DFT results

When the reaction NiCp(NO)* + H* → Ni(NO)* + CpH* on Ni-terminated δ-Ni2Si(100) (axes b < a < c) is calculated with rev-vdW-DF2 (remark: the saddle is only one stage's, and another may be higher; DFT didn't follow the whole path), the TS Ni···C distance (bond cleavage) is 2.02 Å, the C-H bond length in the transition state (forming bond) is 1.46 Å, the modulus of the imaginary harmonic frequency of the transition structure on a rigid slab is 771 cm^-1, the Bader charge on the adsorbate in the transition state (net) is -0.55 e and the ZPE difference between transition state and initial state is -0.01 eV.
When the reaction Ni(Cp)* + H* → Ni* + CpH* on Ni/Si-terminated NiSi(111) is calculated with rev-vdW-DF2 (remark: the saddle is only one stage's, and another may be higher; DFT didn't follow the whole path), the TS Ni···C distance (bond cleavage) is 2.07 Å, the C-H bond length in the transition state (forming bond) is 1.65 Å, the modulus of the imaginary harmonic frequency of the transition structure on a rigid slab is 1068 cm^-1, the Bader charge on the adsorbate in the transition state (net) is -0.36 e and the ZPE difference between transition state and initial state is -0.12 eV.
When the reaction Ni(cyclo[CCHCHCHCH])(NO)* → Ni(NO)* + cyclo[CCHCHCHCH]* on Ni(111) is calculated with rev-vdW-DF2 (remark: close to its periodic image, so may depend on the cell's size), the TS Ni···C distance (bond cleavage) is 3.39 Å, the modulus of the imaginary harmonic frequency of the transition structure on a rigid slab is 28 cm^-1, the Bader charge on the adsorbate in the transition state (net) is -1.02 e and the ZPE difference between transition state and initial state is -0.02 eV.
When the reaction Ni(CH2CHCH2)(Cp)* → Ni(Cp)* + CH2CHCH2* on Al/Ni-terminated NiAl(110) precovered with 2.1 CH2CHCH2 per nm² (0.94 nm² cell) is calculated with rev-vdW-DF2 (remark: DFT didn't follow the whole path), the TS Ni···C distance (bond cleavage) is 1.99 Å, the modulus of the imaginary harmonic frequency of the transition structure on a rigid slab is 107 cm^-1, the Bader charge on the adsorbate in the transition state (net) is -0.17 e and the ZPE difference between transition state and initial state is -0.07 eV.